compound	symmetry	case	method	result
LuInN2	P3m1	on the lattice of ScInN2	DFT (LDA)	⟨d_NN⟩ 2.105 angstrom; mean distance d_avg of the 4 nearest atoms from the Lu site 2.115 angstrom
ordered Cd0.5Zn0.5S	R3m	-1.5% biaxial strain in the (10-10) plane, other dimensions held	DFT-PBEsol	⟨d_NN⟩ 2.347 angstrom; shortest bond length from S to its first coordination sphere 2.288 angstrom; distance from sulfur to the furthest atom in its first coordination sphere 2.484 angstrom
PbZnTe2	P6_3mc	on the lattice of CdZnTe2	DFT-PBE	⟨d_NN⟩ 2.713 angstrom; mean distance d_avg of the 4 nearest atoms from the Pb site 3.018 angstrom
CrS2	-	atomically thin sheet	DFT-PBE	⟨d_NN⟩ 2.349 angstrom; separation of the outermost nuclei along the surface normal 2.737 angstrom; lattice constant a 3.307 angstrom; mean distance d_avg of the 3 nearest atoms from the S site 2.349 angstrom
TaWN2	Pmm2	on the lattice of VWN2	DFT-PBEsol	⟨d_NN⟩ 2.115 angstrom; mean distance d_avg of the 6 nearest atoms from the Ta site 2.123 angstrom
In3GaSe3S	P3m1	-4.5% biaxial strain in the (0001) plane, other dimensions held	PBE+D3(BJ)	⟨d_NN⟩ 2.538 angstrom; shortest bond length from Ga to its first coordination sphere 2.470 angstrom; distance from gallium to the furthest atom in its first coordination sphere 2.591 angstrom
beta-NaS	-	+3% biaxial strain in the (0001) plane, other dimensions held	DFT-r2SCAN	⟨d_NN⟩ 2.545 angstrom; shortest bond length from S to its first coordination sphere 2.153 angstrom; distance from sulfur to the furthest atom in its first coordination sphere 2.153 angstrom
Ti2S2TeSe	P3m1	on the lattice of Sn2S2TeSe	PBE+D3(BJ)	⟨d_NN⟩ 2.563 angstrom; mean distance d_avg of the 6 nearest atoms from the Ti site 2.611 angstrom
Si6O	P-31c	on the lattice of Ge6O	DFT-PBEsol	⟨d_NN⟩ 2.419 angstrom; mean first-shell distance at the Si site 2.419 angstrom
ordered Sc0.8Ga0.2N	R-3m	on the lattice of Sc4InN5	DFT (LDA)	⟨d_NN⟩ 2.230 angstrom; mean distance d_avg of the 6 nearest atoms from the Ga site 2.189 angstrom
Hf2VPtSi4	Pm	+2% uniaxial strain along [100], other dimensions held	DFT-r2SCAN	⟨d_NN⟩ 2.507 angstrom; shortest bond length from V to its first coordination sphere 2.503 angstrom; distance from vanadium to the furthest atom in its first coordination sphere 3.173 angstrom
In7P6As	R3m	+1.6% biaxial strain in the (0001) plane, other dimensions held	DFT-PBEsol	⟨d_NN⟩ 2.569 angstrom; shortest bond length from P to its first coordination sphere 2.560 angstrom; distance from phosphorus to the furthest atom in its first coordination sphere 2.585 angstrom